Simulation summary

Formula  Case  Functional  Remark  Initial-state O 1s core-level shift (CLS) from the mean O binding energy in the defect-free film [eV]  O 1s binding energy shift without final-state effects, relative to the same atom in the absence of the defect [eV]
a-InGaZnO4 model prepared by cooling at 3 K/ps  O atom (bonded to 2 In and 2 Zn; 3.20 Å from the defect) at interstitial H (charge +1; as a hydroxyl; nearest metals Ga at 2.2 Å, Zn at 2.4 Å, Zn at 2.4 Å, Zn at 2.5 Å and In at 2.7 Å)  r2SCAN  not checked against measurements; a learned potential made the glass; without the cell's charged background, about 0.2 eV higher per unit of positive charge; with the core hole its sign may differ  -0.03  0.20